DFT results

When cleavage of SiCl4* into SiCl3* + Cl* on a tetragonal MoSi2(112) slab terminated by Si and pre-covered by 2.4 (CH3)3CN per nm² (1.65 nm² surface supercell) is calculated with rev-vdW-DF2 (remark: the barrier may be too high, as the path starts above the reactants' lowest state; the surface itself rearranges; the layer rearranges into a higher form than its reference, and a lower one may exist; the barrier may be too low, as DFT didn't follow the whole path), the Si-Cl distance in the transition state (breaking bond) is 2.57 Å, the magnitude of the transition state's imaginary frequency (rigid slab) is 126 cm-1, the net Bader charge on the adsorbate in the transition state is -0.76 e and the zero-point correction to the forward barrier is -0.05 eV. We ran transition-state theory on HSE06-D3(BJ)//r²SCAN+rVV10 on the etch step (*Ge)(*GeH)2Ge• + CCl4(g) → (*Ge)(*GeH)2GeCl + CCl3(g) (the dangling bond taking Cl from CCl4) on Ge(110), with one H on each top Ge atom (1.36 nm² cell) (remark: this method missed its lab check on barriers; semilocal DFT tends to lower or remove radicals' barriers) and found that its log10 of the rate of crossing the barrier in s⁻¹ (from the gas at 1 Torr, per free site, 600 °C) is 3.8, its log10 of the rate constant of crossing the barrier in s⁻¹ (from the adsorbed state, 25 °C) is 11.6, its log10 of the rate constant of crossing the barrier in s⁻¹ (from the adsorbed state, 250 °C) is 11.9 and its log10 of the rate constant of crossing the barrier in s⁻¹ (from the adsorbed state, 600 °C) is 12.1. We ran r2SCAN on Sc diffusion via vacancies in NbSi2 [P6222, No. 180] (on the Nb sublattice, in a pair with one Nb vacancy) (remark: not checked against measurements) and found that its solute-vacancy binding energy (positive if they attract) is 0.15 eV. When a C atom (bonded to 4 Si at 1.88 to 1.98 Å; 2.3 Å from the defect's centre; 1.2 Å into the 4H-SiC from the interface at the Si face (0001) of 4H-SiC) at interstitial H (charge -1; 2.5 Å into the 4H-SiC from the interface at the Si face (0001) of 4H-SiC) in a stack of N-incorporated SiO2 on the polar surfaces of 4H-SiC is calculated with HSE06 ΔSCF (remark: atoms' shifts narrowly missed their lab check; one small model of the interface), the core-level C 1s binding-energy shift (relative to the same atom without the defect) is -0.66 eV. When the recoil ejection of HfF from the surface of restructured form of amorphous HfO2 with F (simulated at 0 K in a 1.19 nm² cell, one trajectory: HfF (2 Hf-O and 3 Hf-F bonds to the surface, Hf 1.90 Å below the highest atom) kicked as a whole along the outward normal with 17.19 eV, the departing fragment being the kicked atoms plus any ligands held on them, less any that have broken away) is calculated with r²SCAN molecular dynamics (remark: a learned potential made the glass), the rise of the departing fragment (at 168.64 fs) is 3.52 Å and the rise of the departing fragment (at 215.41 fs) is 4.02 Å. When a Ga atom (bonded to 4 O; 3.06 Å from the defect) at an O vacancy (charge +2; the missing O was bonded to 2 In and 1 Ga; nearest metals In at 2.3 Å, Ga at 2.7 Å, In at 2.8 Å, Ga at 3.1 Å and Ga at 3.3 Å) in amorphous In-Ga-Zn-O (In:Ga:Zn = 1:4:1) is calculated with r2SCAN (remark: not checked against measurements; a learned potential made the glass; without the cell's charged background, about 0.2 eV higher per unit of positive charge; with the core hole its sign may differ), the initial-state Ga 1s binding-energy shift (relative to its element's mean in the defect-free film) is 0.13 eV and the initial-state Ga 1s binding-energy shift (relative to the same atom without the defect) is 0.19 eV. When an N atom (bonded to H, and to 3 Ir of the surface) of intact adsorbed NH on p(2×2)-O/Ir(111) (0.25 ML, fcc hollow) (at a coverage of 0.98/nm²) is calculated with r²SCAN ΔSCF on r²SCAN+rVV10 geometries, the core-level N 1s binding energy (from the Fermi level, calibrated to one measured line) is 398.02 eV. When a surface Ti atom (bonded to 8 Si, and to Cl and W of the adsorbate; level with the adsorbate-free surface's top heavy atom; one of 2 alike) beside reacted WCl5 (split into Cl4W (on Si and Ti) and Cl (on Ti)) on bare C54-TiSi2(001) (coverage 0.64 per nm²) is calculated with PBEsol ΔSCF on r²SCAN+rVV10 geometries (remark: its lab check passed, but had no case like this; the thin slab distorts; the surface is metastable, as it has a lower form; its calibration, in a metal, may not carry over; other products may be lower), the core-level Ti 2p3/2 binding energy (from the Fermi level, calibrated to one measured line) is 454.00 eV. When the reaction Ni* + F* + H2(g) → NiH* + HF(g) at a top Ni atom (originally bonded to 5 F) on NiF2(110) slab (surface unit cell of 1.20 nm²) is calculated with HSE06-D3(BJ)//r²SCAN+rVV10 (remark: not checked against measurements), the reaction energy of the ligand's uptake is 1.01 eV. When an In atom (neighbours O at 2.14, 2.15, 2.16, 2.18, 2.19 and 2.20 Å; nearest metal Zn at 2.95 Å; 3.23 Å from the defect) at an O vacancy with one H 2.7 Å away (charge 0; as H on metal; the missing O was bonded to 1 In, 1 Ga and 1 Zn; the metals nearest to the vacant site are In at 2.0 Å, Zn at 2.1 Å, Zn at 2.3 Å, Zn at 3.1 Å and In at 3.2 Å) in amorphous InGaZnO4 is calculated with r2SCAN (remark: not checked against measurements; a learned potential made the glass; the structure isn't a minimum in HSE06; it may ionize in a larger cell; this method's Ga and In couplings were 30 to 70% too small in two measured radicals; the isotropic part lacks core polarization; this form is never the stable one in HSE06), the isotropic ¹¹⁵In hyperfine coupling is 117 MHz, the principal ¹¹⁵In hyperfine value (smallest in size) is 116 MHz, the principal ¹¹⁵In hyperfine value (middle in size) is 117 MHz and the principal ¹¹⁵In hyperfine value (largest in size) is 119 MHz. We ran r²SCAN+rVV10 on HBr adsorbed on bare Ag(111) (coverage 0.87 per nm², intact) and found that its shortest bond from adsorbate Br to surface Ag is 3.29 Å and its largest change in Br-H bond length on adsorption is 0.038 Å. When cleavage of AlH(CH3)2* into Al(CH3)2* + H* on an Al3Ta(110) slab terminated by Al and pre-covered by 8.6 CH3 per nm² (1.4 nm² surface supercell) is calculated with harmonic transition-state theory on rev-vdW-DF2 (remark: this method missed its lab check on clean surfaces' barriers; an adsorbed state may be short-lived; the layer has a lower arrangement that the search missed; the layer rearranges into a higher form than its reference, and a lower one may exist), the log10 of the forward rate constant in s⁻¹ (200 °C) is -5.0, the log10 of the forward rate constant in s⁻¹ (300 °C) is -2.3 and the log10 of the forward rate constant in s⁻¹ (400 °C) is -0.4. We ran DD-PBE0 on HSE06 geometries on a defect pair of N-site S and Al-site Ti (S(N)–Ti(Al)) in wurtzite AlN (charge +1, spin 1/2, about Cs symmetry, nucleus: Ti with 4 N at 1.91 to 2.38 Å and 1 S at 2.36 Å, part of the defect and with the most spin) (remark: transition-metal guests' couplings missed their lab check; the orbital term is left out, and may be large) and found that its axial ⁴⁷Ti hyperfine coupling b (A∥ = a + 2b) is 14.6 MHz. When Rh diffusion via vacancies in TiSi [Pnma, No. 62] (Ti-site substitution plus Ti vacancy, b < c < a cell convention) is calculated with optB86b-vdW on r²SCAN geometries (remark: not checked against measurements), the solute-vacancy binding energy (positive if they attract) is 0.46 eV. We ran HSE06 ΔSCF on r²SCAN+rVV10 geometries on a surface Ga atom (bonded to 3 N, and to Cl of the adsorbate; 0.1 Å below the adsorbate-free surface's top heavy atom; Ga-N 1.89 to 1.99 Å, Ga-adsorbate Cl 2.25 Å; one of 2 alike) beside intact adsorbed TaCl5 on bare GaN(10-10) (coverage 1.01 per nm²) (remark: its lab check passed, but had no case like this; partly dissociated, with a bond stretched by over 18%) and found that its core-level Ga 2p3/2 binding-energy shift (relative to the substrate's own line) is 0.99 eV. When Ti substituting for Si at the coincidence interface of tetragonal MoSi2(110) with Si-terminated 3C-SiC(111) (one solute atom per 0.71 nm², matched at 4:9 surface cells, rotated by 0.1°, SiC strained by -2% and -2.3%) is calculated with r2SCAN (remark: not checked against measurements; an idealized interface, with no sites tried inside the SiC), the segregation energy from a substitutional site in bulk MoSi2 (negative if bound) (most stable site) is -2.06 eV.